Relaxed structures from a DFT study of interstitial W in Zn4SeS3 (P-43m)

They can include metastable forms and reference structures, such as a clean host or a free molecule. Learned potentials proposed many of the starting structures, and made any amorphous part.

A periodic cell (S36Se12WZn48, charge +2, atomic moments summing to 1.7 μB), relaxed in r2SCAN:
97
Lattice="5.4591 10.9182 5.4591 5.4591 5.4591 -10.9182 -5.4591 10.9182 -5.4591" pbc="T T T"
Zn 1.258 17.975 -14.817
S 2.725 10.927 -13.645
S -0.01 13.647 -13.63
Zn 4.055 12.252 -12.268
Zn 1.399 14.958 -12.331
Zn 4.013 23.199 -12.292
S 2.762 13.665 -10.937
Se 0.03 16.407 -10.95
S 2.737 19.122 -10.912
Zn 1.441 12.311 -9.575
Zn -1.394 15.016 -9.585
Zn 4.005 9.557 -9.53
Zn 6.859 12.331 -9.5
Zn 4.072 15 -9.507
Zn 1.412 17.789 -9.507
Zn 4.078 20.461 -9.517
Zn 6.855 23.262 -9.485
S 0.094 13.738 -8.282
S 0.014 8.192 -8.197
S 2.709 10.945 -8.173
S 8.169 10.904 -8.185
S 5.462 13.661 -8.184
S 2.755 16.409 -8.186
S 5.465 19.12 -8.2
S 2.73 21.84 -8.194
S 5.365 8.283 -8.092
S -2.742 10.915 -8.111
Zn -1.267 12.52 -7.014
Zn 1.407 9.498 -6.881
Zn 4.069 12.338 -6.852
Zn 1.454 15.023 -6.85
Zn 6.857 14.996 -6.86
Zn 4.077 17.809 -6.856
Zn 6.846 20.432 -6.865
Zn 1.401 20.455 -6.861
Zn 4.001 6.845 -6.823
Zn 6.864 9.562 -6.795
Zn 4.038 23.22 -6.849
S 2.725 2.744 -5.462
S -2.73 8.312 -5.459
Se -5.409 10.914 -5.47
W -2.732 10.941 -5.459
S -2.729 13.616 -5.455
S 2.723 13.653 -5.452
S 8.189 13.663 -5.462
Se -0.026 16.354 -5.485
Se 5.449 16.38 -5.464
S 2.72 19.118 -5.458
S 8.193 19.103 -5.462
S 2.712 8.21 -5.434
Se -0.051 10.917 -5.44
Se 5.454 10.954 -5.433
Se 5.447 21.831 -5.45
Zn 1.436 6.802 -4.079
Zn 4.058 14.991 -4.051
Zn 1.409 17.732 -4.12
Zn 6.861 17.756 -4.077
Zn 4.066 20.409 -4.058
Zn 4.067 9.542 -4.045
Zn 6.866 12.335 -4.04
Zn 1.413 12.363 -4.017
Zn 9.504 14.939 -4.031
Zn -1.384 14.992 -4.022
Zn -1.229 9.344 -3.864
S -2.711 10.918 -2.812
S -0.102 19.013 -2.832
S -0.005 2.758 -2.741
S 2.759 5.44 -2.734
S 5.467 8.204 -2.733
S 2.726 10.934 -2.724
S 0.005 13.672 -2.719
S 5.451 13.658 -2.728
S 2.722 16.399 -2.727
S 8.193 16.372 -2.736
S 0.1 8.088 -2.627
Zn 1.228 20.269 -1.599
Zn 1.392 4.069 -1.434
Zn 4.071 6.876 -1.419
Zn 1.441 9.546 -1.354
Zn 4.067 12.338 -1.39
Zn -1.385 12.365 -1.392
Zn 1.411 15.003 -1.387
Zn 6.837 14.98 -1.409
Zn 4.061 17.804 -1.428
Se 0.03 5.431 0.029
S 2.731 8.175 -0.001
Se -0.008 10.933 -0.007
Se 5.472 10.935 0.01
S 2.727 13.66 -0.002
Se 0.025 16.41 0.008
Se 5.437 16.397 -0.013
Zn 4.015 9.554 1.354
Zn 1.402 12.331 1.398
Zn 6.845 12.365 1.397
Zn 4.039 14.994 1.38
S 2.737 10.934 2.733
Zn 4.056 12.364 4.021

A periodic cell (S36Se12WZn48), relaxed in r2SCAN:
97
Lattice="5.4591 10.9182 5.4591 5.4591 5.4591 -10.9182 -5.4591 10.9182 -5.4591" pbc="T T T"
Zn 1.145 17.927 -14.818
Zn 2.176 19.681 -13.075
Zn 1.368 14.951 -12.293
Zn 4.057 23.339 -12.245
Zn 3.907 17.957 -12.041
S 2.72 8.204 -10.926
Se 0.013 10.938 -10.933
Se 5.473 10.915 -10.881
S 2.772 13.669 -10.945
Se 0.013 16.409 -10.928
Se 5.424 16.43 -10.936
Se 5.423 21.825 -10.919
S 2.603 19.239 -10.697
Zn 1.451 12.334 -9.564
Zn 3.988 9.559 -9.509
Zn 6.813 12.416 -9.508
Zn -1.38 14.999 -9.527
Zn 4.049 15.023 -9.503
Zn 6.852 17.786 -9.508
Zn 1.348 17.78 -9.428
Zn 4.047 20.5 -9.416
S 0.07 13.671 -8.261
S 2.718 5.466 -8.165
S 0.006 8.196 -8.201
S 2.707 10.968 -8.172
S 5.434 13.717 -8.183
S 2.694 16.367 -8.158
S 8.192 16.405 -8.176
S 5.458 19.111 -8.174
S 5.469 24.569 -8.206
S 5.269 8.307 -8.062
S 2.706 21.902 -8.145
S 8.066 11.151 -8.045
Zn -1.298 12.219 -7.117
Zn 1.418 9.509 -6.886
Zn 4.05 17.762 -6.873
Zn 1.39 20.444 -6.873
Zn 6.851 20.439 -6.871
Zn 3.98 6.874 -6.802
Zn 4.175 12.259 -6.826
Zn 1.382 14.961 -6.815
Zn 6.868 14.999 -6.845
Zn 9.524 17.79 -6.842
Zn 4.059 23.272 -6.849
S -2.615 13.512 -5.737
Se 5.567 10.827 -5.551
Se 0.017 5.463 -5.459
S 2.816 13.662 -5.528
Se 5.466 16.403 -5.455
S 2.706 19.081 -5.486
S 2.738 2.761 -5.449
S 2.693 8.219 -5.415
Se -0.02 10.943 -5.43
Se -5.426 10.958 -5.429
S 8.173 13.706 -5.397
Se -0.045 16.363 -5.411
Zn -1.324 9.27 -4.154
Zn 1.68 12.229 -4.151
Zn 4.158 9.562 -4.123
Zn 6.778 12.276 -4.112
Zn 4.084 14.98 -4.07
Zn 6.879 17.78 -4.056
Zn 4.079 20.386 -4.144
Zn 1.447 6.823 -4.044
Zn 9.521 15.019 -4.042
Zn 1.377 17.789 -4.046
Zn -1.561 15.268 -3.876
W -1.718 12.679 -3.722
S -2.618 10.664 -2.851
S 0.294 13.529 -2.845
S 2.723 16.363 -2.752
S 2.738 21.768 -2.825
S 2.759 5.443 -2.703
S -2.721 5.458 -2.731
S 0.062 8.128 -2.71
S 5.415 8.187 -2.681
S 2.815 10.864 -2.709
S 5.448 13.652 -2.728
S 0.005 19.144 -2.709
Zn 4.085 17.735 -1.451
Zn 1.364 4.08 -1.415
Zn -1.377 6.839 -1.395
Zn 1.385 9.565 -1.413
Zn 4.077 12.329 -1.387
Zn 1.42 15.008 -1.363
Zn 6.844 14.965 -1.416
Zn 1.42 20.47 -1.397
Zn 4.031 6.885 -1.345
S 2.716 19.027 -0.078
S 2.699 8.242 0.011
Se 5.465 10.924 0.013
S 2.731 13.652 0.011
Zn 4.056 9.544 1.417
Zn 6.87 12.329 1.381
Zn 4.069 14.984 1.393
Zn 1.395 17.744 1.388
S 5.463 13.646 2.723

A periodic cell (S36Se12WZn48, charge -1, atomic moments summing to 2.5 μB), relaxed in r2SCAN:
97
Lattice="5.4591 10.9182 5.4591 5.4591 5.4591 -10.9182 -5.4591 10.9182 -5.4591" pbc="T T T"
Zn 1.255 17.736 -14.881
Zn 2.27 19.728 -13.19
Zn 4.063 12.289 -12.308
Zn 1.36 14.918 -12.28
Zn 3.966 17.725 -12.173
Zn 4.07 23.341 -12.245
Se 0.021 10.913 -10.927
Se 5.466 10.914 -10.895
S 2.735 13.62 -10.909
Se 5.441 16.309 -10.884
Se -0.006 16.372 -10.907
Se 5.448 21.842 -10.914
Se 5.425 27.231 -10.897
S 2.692 19.112 -10.833
Zn 4.034 9.508 -9.512
Zn 1.417 12.306 -9.51
Zn 6.799 12.413 -9.51
Zn -1.411 14.97 -9.526
Zn 4.027 14.954 -9.481
Zn 1.396 17.769 -9.487
Zn 4.033 20.433 -9.516
Zn 6.853 23.225 -9.509
S 0.022 8.196 -8.178
S 5.365 8.204 -8.152
S 2.73 10.933 -8.17
S 0.01 13.64 -8.207
S 2.704 16.349 -8.169
S 8.181 16.362 -8.186
S 5.463 19.098 -8.206
S 2.716 21.846 -8.184
S 5.434 24.535 -8.174
S 2.718 5.455 -8.148
S 8.105 11.206 -8.086
S 5.408 13.672 -8.146
Zn -1.382 12.225 -7.019
Zn 1.436 9.521 -6.858
Zn 4.07 17.748 -6.889
Zn 1.397 20.432 -6.881
Zn 6.854 20.418 -6.881
Zn 4.037 6.877 -6.818
Zn 4.138 12.239 -6.775
Zn 1.368 14.952 -6.825
Zn 6.846 14.967 -6.842
Zn 4.035 23.21 -6.846
S -2.97 13.345 -5.804
Se 5.588 10.797 -5.577
S 2.748 13.635 -5.476
Se 0.064 16.502 -5.498
S 2.761 19.104 -5.505
S 8.186 19.099 -5.475
Se 0.007 5.453 -5.448
S 2.717 8.205 -5.426
Se -0.021 10.928 -5.425
S 8.144 13.67 -5.394
Se 5.459 16.388 -5.438
Zn 1.42 6.853 -4.053
Zn -1.394 9.408 -4.063
Zn 4.17 9.561 -4.137
Zn 1.567 12.242 -4.062
Zn 6.768 12.243 -4.109
Zn 4.059 14.959 -4.065
Zn 1.444 17.84 -4.051
Zn 4.1 20.386 -4.115
Zn 9.476 14.957 -4.017
Zn -1.441 15.421 -3.996
Zn 6.882 17.774 -4.045
W -1.558 12.969 -3.892
S 2.737 21.739 -2.817
S 2.751 5.471 -2.726
S 0.019 8.148 -2.716
S 5.463 8.195 -2.74
S -2.726 10.75 -2.738
S 2.811 10.823 -2.727
S 5.441 13.629 -2.726
S 2.752 16.397 -2.743
S 0.018 19.134 -2.722
S 0.345 13.361 -2.476
Zn 1.361 4.105 -1.454
Zn 4.062 6.918 -1.41
Zn 1.396 9.523 -1.413
Zn 4.048 12.296 -1.4
Zn 1.465 15.037 -1.356
Zn 6.837 14.954 -1.403
Zn 4.088 17.767 -1.409
Zn 1.415 20.45 -1.392
S 2.714 8.204 -0.009
Se 5.458 10.906 -0.001
S 2.747 13.632 0.025
S 8.174 13.636 0.011
S 2.726 19.067 -0.026
Zn 4.048 9.509 1.395
Zn 1.387 12.286 1.386
Zn 6.851 12.292 1.404
Zn 4.058 14.959 1.391
S 5.434 13.63 2.71
S 2.735 16.368 2.725
Zn 4.067 12.284 4.068

A periodic cell (S36Se12WZn48, charge +1, atomic moments summing to 0.9 μB), relaxed in r2SCAN:
97
Lattice="5.4591 10.9182 5.4591 5.4591 5.4591 -10.9182 -5.4591 10.9182 -5.4591" pbc="T T T"
Zn 1.207 17.875 -14.886
S 2.733 10.926 -13.638
Zn 4.072 12.273 -12.29
Zn 1.399 14.954 -12.349
Zn 4.03 23.209 -12.302
Se 0.041 16.407 -10.953
Se -0.007 10.935 -10.904
S 2.766 13.664 -10.948
S 2.737 19.12 -10.924
Zn 1.462 12.317 -9.572
Zn -1.382 15.008 -9.584
Zn 4.01 9.548 -9.531
Zn 4.069 14.999 -9.519
Zn 1.41 17.798 -9.509
Zn 6.831 17.798 -9.543
Zn 4.07 20.462 -9.524
Zn 6.865 23.258 -9.483
S 0.144 13.762 -8.299
S 2.713 5.459 -8.173
S 2.714 10.935 -8.169
S 5.453 13.649 -8.203
S 2.761 16.418 -8.191
S 8.162 16.388 -8.211
S 5.459 19.13 -8.197
S 2.728 21.844 -8.193
S 5.439 24.557 -8.174
S 5.4 8.251 -8.131
S -2.662 10.994 -8.119
Zn -1.207 12.504 -7.072
Zn 1.367 9.515 -6.867
Zn 4.061 12.343 -6.852
Zn 6.844 14.977 -6.874
Zn 4.075 17.813 -6.852
Zn 9.462 17.828 -6.911
Zn 6.836 20.449 -6.863
Zn 1.407 20.454 -6.857
Zn 4.02 6.851 -6.832
Zn 6.868 9.549 -6.826
Zn 1.473 15.038 -6.839
Zn 4.034 23.225 -6.841
S -2.678 13.563 -5.55
S 2.724 2.74 -5.456
S 2.718 8.22 -5.45
W -2.78 10.931 -5.455
Se -0.079 10.937 -5.455
Se 5.45 10.938 -5.45
S 8.174 13.647 -5.466
Se -0.014 16.361 -5.472
Se 5.454 16.381 -5.464
Se 10.8 16.381 -5.464
S 8.162 19.121 -5.459
Se -0.014 5.484 -5.449
S -2.671 8.256 -5.375
S 2.721 13.651 -5.443
S 2.734 19.133 -5.446
Zn 1.46 6.82 -4.074
Zn -1.412 14.937 -4.085
Zn 1.412 17.753 -4.103
Zn 6.86 17.764 -4.06
Zn 4.061 9.542 -4.045
Zn 1.368 12.348 -4.029
Zn 6.857 12.325 -4.049
Zn 9.476 14.937 -4.016
Zn 4.059 14.993 -4.048
Zn 4.066 20.453 -4.03
Zn -1.235 9.352 -3.854
S -2.689 10.861 -2.788
S -0.036 19.061 -2.774
S 2.764 5.433 -2.738
S 5.462 8.206 -2.727
S 2.724 10.94 -2.727
S -0.012 13.673 -2.72
S 5.455 13.656 -2.726
S -2.724 16.353 -2.744
S 2.734 16.407 -2.72
S 5.456 19.11 -2.733
S 0.13 8.103 -2.632
Zn 1.245 20.329 -1.466
Zn 1.405 4.029 -1.44
Zn 4.071 6.866 -1.419
Zn -1.424 12.33 -1.432
Zn 4.075 12.327 -1.385
Zn 1.408 15.005 -1.398
Zn 6.829 14.98 -1.392
Zn 4.059 17.816 -1.395
Zn 1.457 9.551 -1.347
Se 0.032 5.418 0.01
S 2.749 8.176 0.012
Se -0.019 10.935 -0.028
Se 5.483 10.932 0.024
S 2.723 13.658 -0.009
Se 0.025 16.41 0.008
Zn 1.407 6.854 1.409
Zn 4.044 9.541 1.382
Zn 6.874 12.339 1.432
Zn 4.04 14.987 1.385
S 5.439 13.657 2.713

A periodic cell (S36Se12WZn48, charge +3, atomic moments summing to 2.6 μB), relaxed in r2SCAN:
97
Lattice="5.4591 10.9182 5.4591 5.4591 5.4591 -10.9182 -5.4591 10.9182 -5.4591" pbc="T T T"
Zn 1.169 17.97 -14.793
S 2.722 10.938 -13.65
S -0.021 13.648 -13.629
Zn 4.056 12.248 -12.27
Zn 1.38 14.947 -12.327
Zn 3.997 23.183 -12.299
S 2.766 13.672 -10.954
Se 0.042 16.419 -10.96
S 2.741 19.113 -10.922
Zn 1.447 12.312 -9.591
Zn -1.395 15.025 -9.603
Zn 3.991 9.566 -9.534
Zn 6.864 12.328 -9.507
Zn 4.072 14.997 -9.507
Zn 1.418 17.792 -9.501
Zn 6.853 17.791 -9.517
Zn 4.077 20.457 -9.515
Zn 6.819 23.247 -9.468
S 0.123 13.766 -8.306
S 0.019 8.186 -8.203
S 8.17 10.882 -8.205
S 2.707 10.957 -8.173
S 5.458 13.648 -8.198
S 2.765 16.414 -8.189
S 8.182 16.383 -8.181
S 0.007 19.112 -8.189
S 5.464 19.124 -8.195
S 2.729 21.839 -8.196
S 5.342 8.307 -8.075
S -2.732 10.921 -8.052
Zn -1.172 12.505 -7.063
Zn 1.435 9.475 -6.909
Zn 6.837 14.977 -6.865
Zn 4.076 17.815 -6.853
Zn 1.402 20.446 -6.872
Zn 6.839 20.439 -6.867
Zn 3.994 6.845 -6.818
Zn 6.876 9.571 -6.783
Zn 4.082 12.333 -6.847
Zn 1.484 15.034 -6.844
Zn 4.025 23.214 -6.846
S 2.721 2.733 -5.451
Se -0.017 5.482 -5.456
Se -5.422 10.925 -5.457
W -2.726 10.921 -5.459
Se -0.035 10.933 -5.461
S -2.724 13.511 -5.463
S 2.735 13.652 -5.452
S 8.189 13.66 -5.468
Se -0.023 16.338 -5.487
Se 5.445 16.377 -5.468
S 8.183 19.108 -5.462
S 2.71 8.211 -5.428
S -2.72 8.331 -5.45
Se 5.458 10.951 -5.427
S 2.716 19.122 -5.447
Se 5.439 21.838 -5.443
Zn 1.448 6.798 -4.068
Zn 1.413 17.723 -4.12
Zn 6.86 17.744 -4.091
Zn 4.084 20.392 -4.069
Zn 4.079 9.534 -4.043
Zn 6.864 12.338 -4.038
Zn 1.446 12.378 -4.006
Zn 9.475 14.926 -4.015
Zn -1.358 14.978 -4.016
Zn 4.065 14.994 -4.045
Zn -1.151 9.348 -3.871
S -2.719 10.934 -2.867
S -0.114 18.999 -2.839
S 2.767 5.422 -2.722
S 2.737 10.933 -2.725
S 0.023 13.664 -2.716
S 5.454 13.66 -2.723
S 2.726 16.404 -2.719
S 8.187 16.375 -2.733
S 0.121 8.084 -2.611
Zn 1.169 20.242 -1.569
Zn 1.378 4.062 -1.444
Zn 4.077 6.87 -1.411
Zn 4.08 12.333 -1.385
Zn -1.345 12.378 -1.372
Zn 1.421 15.001 -1.378
Zn 6.835 14.977 -1.403
Zn 4.098 17.779 -1.446
Zn 1.468 9.556 -1.344
Se 0.034 5.419 0.028
S 2.741 8.17 0.002
Se -0.004 10.923 -0.011
Se 5.48 10.918 0.015
S 2.726 13.648 -0.001
Se 0.02 16.409 0
Zn 4.009 9.557 1.358
Zn 6.812 12.374 1.391
Zn 4.022 14.998 1.373
S 5.438 13.674 2.719
Zn 4.017 12.376 4.003

A periodic cell (S36Se12WZn48, charge +2, atomic moments summing to 1.7 μB), relaxed in r2SCAN:
97
Lattice="5.4591 10.9182 5.4591 5.4591 5.4591 -10.9182 -5.4591 10.9182 -5.4591" pbc="T T T"
Zn 1.337 17.77 -14.946
S 2.723 10.917 -13.641
Zn 1.398 15.013 -12.384
Zn 4.068 17.804 -12.299
Zn 4.061 23.267 -12.302
S 2.859 13.737 -11.061
S 2.736 8.197 -10.918
Se 5.437 10.936 -10.87
Se 0.036 16.342 -10.9
S 2.728 19.121 -10.908
Se -0.022 10.942 -10.842
Zn 1.576 12.524 -9.733
Zn 4.025 9.514 -9.511
Zn 6.872 12.337 -9.5
Zn -1.419 14.974 -9.533
Zn 4.122 15.006 -9.527
Zn 1.412 17.786 -9.519
Zn 4.061 20.453 -9.518
Zn 6.826 23.216 -9.502
S 0.094 13.607 -8.262
S 5.436 8.218 -8.165
S -0.031 8.354 -8.172
S 8.188 10.948 -8.161
S 2.58 10.958 -8.169
S 5.454 13.657 -8.175
S 2.74 16.354 -8.223
S 8.181 16.383 -8.191
S -0.004 19.093 -8.19
S 5.468 19.137 -8.179
S 2.729 21.852 -8.188
S 5.44 24.569 -8.182
W -0.087 11.008 -8.109
Zn 4.119 6.783 -6.881
Zn 4.094 17.732 -6.926
Zn 1.358 20.468 -6.905
Zn 4.011 23.277 -6.86
Zn 6.87 9.538 -6.844
Zn 4.049 12.362 -6.834
Zn 1.451 14.987 -6.845
Zn 6.86 15.001 -6.841
Zn 6.886 20.428 -6.847
Zn 1.583 9.341 -6.667
Zn -1.516 12.486 -6.631
S 2.628 18.986 -5.592
S 2.71 2.756 -5.46
Se 5.445 10.933 -5.471
S 8.178 13.661 -5.456
Se -0.022 16.345 -5.49
S 2.853 8.073 -5.376
S -2.753 8.191 -5.43
Se 0.081 10.856 -5.43
S -2.807 13.735 -5.366
S 2.742 13.677 -5.438
Se 5.461 16.41 -5.436
Zn 3.837 20.268 -4.265
Zn 6.853 12.335 -4.062
Zn 9.501 14.983 -4.072
Zn 1.343 17.732 -4.053
Zn 6.861 17.822 -4.067
Zn 1.395 6.807 -4.035
Zn -1.437 9.483 -4.029
Zn 4.099 9.543 -4.026
Zn 1.453 12.372 -4.019
Zn -1.378 15.032 -3.988
Zn 4.07 15.009 -4.038
S -2.712 10.961 -2.75
S 2.78 21.755 -2.796
S 2.731 5.426 -2.708
S 0.041 8.203 -2.75
S 2.749 10.931 -2.722
S 0.014 13.66 -2.723
S 5.456 13.658 -2.73
S 2.74 16.418 -2.725
S 8.17 16.4 -2.738
S -0.001 19.112 -2.74
Zn -1.329 6.825 -1.468
Zn 1.338 4.087 -1.399
Zn 4.042 6.864 -1.399
Zn 1.418 9.54 -1.391
Zn 4.082 12.33 -1.38
Zn 1.415 15.005 -1.395
Zn 6.833 14.997 -1.419
Zn 4.034 17.823 -1.376
Zn 1.388 20.398 -1.385
S 2.728 8.193 0
Se 5.47 10.919 0.018
Se 0.03 10.956 -0.004
S 2.736 13.663 -0.01
Se -0.007 16.385 -0.006
Se 5.446 16.403 -0.018
Zn 4.049 9.526 1.398
Zn 1.42 12.346 1.405
Zn 6.862 12.348 1.386
Zn 4.05 14.98 1.381
S 5.459 13.651 2.724
Zn 4.057 12.307 4.036
Se 5.461 10.919 5.442

A periodic cell (S18Se6WZn24), relaxed in r2SCAN with forces of up to 0.28 eV/Å left:
49
Lattice="-5.4591 -5.4591 5.4591 -5.4591 5.4591 5.4591 -5.4591 0 -10.9182" pbc="T T T"
S -8.016 -0.261 -8.088
Zn -9.164 3.66 -6.871
Zn -9.566 -1.434 -6.773
Zn -6.741 1.19 -6.765
S -8.167 -2.788 -5.468
Se -5.342 -0.157 -5.393
S -8.077 2.468 -5.323
Zn -9.425 -4.233 -4.182
Zn -6.86 -1.479 -4.055
Zn -9.553 1.18 -4.051
Zn -12.381 -2.108 -3.416
S -2.755 0.085 -2.779
S -10.893 2.647 -2.831
S -5.479 2.707 -2.812
S -8.107 -0.068 -2.695
S -10.593 -3.029 -2.552
Zn -6.903 -4.046 -1.476
Zn -4.075 -1.324 -1.479
Zn -12.344 1.404 -1.498
Zn -9.549 4.003 -1.542
Zn -9.401 -1.419 -1.353
Zn -6.756 1.364 -1.381
S -8.245 2.687 -0.173
Se -10.981 -0.063 -0.116
S -8.097 -2.725 0.031
Se -5.286 0.087 0.059
Zn -9.592 1.435 1.241
Zn -7.138 4.126 1.238
Zn -9.511 -4.016 1.349
Zn -6.81 -1.27 1.341
Zn -12.304 -1.463 1.352
Zn -3.704 1.304 1.693
S -5.754 2.829 2.506
S -8.198 0.137 2.556
S -5.523 -2.621 2.706
S -13.59 -0.086 2.685
S -10.897 2.695 2.713
Zn -9.56 -1.273 3.73
Zn -6.753 -4.118 4.005
Zn -6.804 1.304 4.071
S -8.273 -2.586 5.059
S -8.152 2.806 5.273
Se -5.328 5.32 5.314
Se -10.916 0.001 5.398
Se -5.557 -0.154 5.542
Zn -9.636 1.755 6.666
Zn -6.762 3.982 6.726
W -9.237 -1.644 7.016
S -8.368 0.367 7.938

A periodic cell (S18Se6WZn24), relaxed in r2SCAN with forces of up to 0.10 eV/Å left:
49
Lattice="-5.4591 -5.4591 5.4591 -5.4591 5.4591 5.4591 -5.4591 0 -10.9182" pbc="T T T"
S -8.133 -0.034 -8.223
Zn -6.834 1.387 -6.901
Zn -9.498 4.037 -6.87
S -8.186 -2.762 -5.497
Se -5.457 -0.02 -5.475
S -8.179 2.694 -5.486
Zn -9.512 -4.054 -4.055
Zn -6.875 -1.42 -4.112
Zn -9.488 1.341 -4.103
Zn -12.164 3.934 -3.986
S -8.177 -0.035 -2.755
S -5.474 2.729 -2.754
S -10.903 -2.733 -2.747
S -2.759 0.006 -2.738
S -10.853 2.636 -2.7
Zn -4.207 -1.51 -1.51
Zn -6.876 -4.114 -1.4
Zn -9.507 -1.42 -1.415
Zn -12.326 1.34 -1.408
Zn -6.867 1.411 -1.444
Zn -9.508 4.04 -1.39
S -8.196 -2.764 -0.024
Se -16.322 -0.009 -0.011
Se -10.917 -0.043 -0.014
Se -5.547 -0.022 -0.034
W -2.746 -0.011 -0.022
S -8.185 2.716 -0.002
Zn -9.537 -4.059 1.398
Zn -12.334 -1.423 1.379
Zn -6.892 -1.428 1.382
Zn -9.501 1.355 1.361
Zn -6.889 4.066 1.416
Zn -4.201 1.458 1.468
S -5.404 -2.707 2.656
S -13.66 -0.034 2.715
S -8.203 -0.026 2.72
S -10.967 2.65 2.662
S -5.504 2.738 2.766
Zn -6.732 -3.98 3.932
Zn -4.018 -1.397 4.015
Zn -9.531 -1.437 4.052
Zn -6.891 1.373 4.072
S -8.184 -2.764 5.418
Se -5.448 -0.033 5.423
Se -10.924 -0.028 5.458
S -8.181 2.721 5.463
Zn -6.848 -1.45 6.817
Zn -9.487 1.367 6.829
S -8.174 -0.044 8.16

A periodic cell (S36Se12WZn48, charge +1, atomic moments summing to 0.9 μB), relaxed in r2SCAN:
97
Lattice="5.4591 10.9182 5.4591 5.4591 5.4591 -10.9182 -5.4591 10.9182 -5.4591" pbc="T T T"
Zn 1.336 17.709 -14.993
S 0.008 13.674 -13.639
Zn 1.413 15 -12.309
Zn 4.036 17.809 -12.337
Zn 4.006 23.366 -12.136
Se 0.03 10.954 -10.927
S 2.743 13.66 -10.926
Se 0.004 16.385 -10.909
S 2.728 19.1 -10.9
Se 5.456 21.85 -10.807
Zn 4.057 9.513 -9.533
Zn 1.427 12.336 -9.514
Zn -1.394 14.987 -9.514
Zn 4.07 14.981 -9.533
Zn 6.846 17.74 -9.511
Zn 1.4 17.767 -9.502
Zn 4.021 20.402 -9.475
S 2.738 5.478 -8.172
S 0.017 8.202 -8.191
S 5.465 8.18 -8.209
S 2.74 10.917 -8.198
S 5.475 13.64 -8.208
S 0.017 13.663 -8.182
S 2.732 16.362 -8.183
S 5.494 19.113 -8.196
S 2.729 21.872 -8.192
Zn 1.414 9.536 -6.853
Zn 6.892 9.483 -6.886
Zn -1.369 12.272 -6.919
Zn 4.082 12.301 -6.88
Zn 6.81 15.007 -6.877
Zn 4.1 17.755 -6.912
Zn 1.37 20.479 -6.915
Zn 6.877 20.457 -6.855
Zn 4.069 23.262 -6.852
Zn 4.075 6.875 -6.846
Zn 1.429 14.958 -6.832
S -2.852 13.526 -5.604
S 2.817 19.2 -5.58
S 2.734 2.741 -5.452
Se -0.001 5.482 -5.478
S 2.728 8.191 -5.462
Se 0.015 10.937 -5.454
Se 5.481 10.893 -5.488
S 2.756 13.631 -5.463
S 8.193 19.105 -5.469
S -2.712 8.204 -5.448
S 8.121 13.713 -5.412
Se -0.008 16.354 -5.385
Se 5.45 16.394 -5.442
Zn -1.61 14.774 -4.257
Zn 1.57 17.95 -4.21
Zn 1.407 6.866 -4.056
Zn -1.375 9.538 -4.052
Zn 4.056 9.517 -4.077
Zn 6.815 12.304 -4.05
Zn 1.393 12.363 -4.06
Zn 4.045 14.971 -4.065
Zn 6.875 17.782 -4.053
Zn 4.119 20.461 -4.074
Zn 9.524 15.007 -4.029
S -0.078 13.735 -2.793
S -2.629 16.307 -2.771
S 2.697 16.436 -2.782
S 0.04 19.063 -2.776
S 2.736 21.813 -2.766
S -2.703 5.475 -2.714
S 2.746 5.476 -2.723
S 0.012 8.198 -2.728
S 5.444 8.179 -2.725
S -2.731 10.929 -2.743
S 2.725 10.931 -2.749
S 5.451 13.662 -2.72
W 0.011 16.362 -2.679
Zn 1.357 4.091 -1.458
Zn -1.368 6.871 -1.378
Zn 4.054 6.875 -1.365
Zn 1.402 9.537 -1.409
Zn 4.086 12.279 -1.426
Zn 6.866 14.99 -1.395
Zn 4.054 17.812 -1.41
Zn 1.434 20.412 -1.418
Zn 1.517 14.905 -1.219
Se 0.023 5.462 0.019
S 2.721 8.2 -0.002
Se -0.011 10.938 -0.028
Se 5.465 10.909 0.011
S 2.798 13.59 0.048
Zn 1.447 6.851 1.41
Zn 4.047 9.505 1.386
Zn 6.87 12.324 1.395
Zn 4.087 15.016 1.41
Zn 1.45 17.829 1.445
S 2.727 10.898 2.725
S 5.444 13.645 2.708
Zn 4.041 12.319 4.039
Se 5.432 10.874 5.404

A periodic cell (S18Se6WZn24, charge +3, net moment 3 μB), relaxed in HSE06:
49
Lattice="-5.4591 -5.4591 5.4591 -5.4591 5.4591 5.4591 -5.4591 0 -10.9182" pbc="T T T"
S -8.205 0.008 -8.17
Zn -6.903 1.403 -6.848
Se -10.881 -5.412 -5.484
S -8.204 -2.854 -5.473
Se -5.488 0.014 -5.486
S -8.202 2.907 -5.473
Zn -9.506 1.401 -4.095
Zn -6.832 -1.4 -4.047
Zn -9.753 -3.851 -3.881
S -10.823 2.869 -2.872
S -8.203 0.01 -2.773
S -5.452 -2.694 -2.737
S -2.7 -0.014 -2.715
S -11.041 -2.593 -2.617
S -13.706 0.047 -2.593
S -5.352 2.607 -2.625
Zn -12.115 1.618 -1.606
Zn -6.805 -3.987 -1.397
Zn -9.48 -1.366 -1.4
Zn -4.048 -1.388 -1.396
Zn -6.884 1.348 -1.366
Zn -9.507 4.124 -1.421
S -8.237 2.739 -0.07
S -8.223 -2.738 -0.029
W -13.661 0.019 -0.016
Se -10.986 0.049 -0.005
Se -5.475 -0.04 -0.013
Zn -4.064 1.348 1.341
Zn -6.923 4.075 1.333
Zn -9.473 -4.12 1.381
Zn -6.903 -1.387 1.371
Zn -1.469 -1.364 1.372
Zn -9.51 1.481 1.432
Zn -12.07 -1.564 1.584
S -13.619 0.046 2.566
S -5.597 2.606 2.598
S -5.497 -2.693 2.711
S -8.25 -0.014 2.69
Zn -4.337 3.889 3.854
Zn -6.9 -3.977 4
Zn -4.119 -1.398 4.02
Zn -9.486 -1.384 4.102
Zn -6.937 1.339 4.053
Se -10.934 0.002 5.446
S -8.172 -2.72 5.501
Se -5.461 0.016 5.46
S -8.185 2.722 5.463
Zn -9.603 1.471 6.833
Zn -6.899 -1.337 6.853
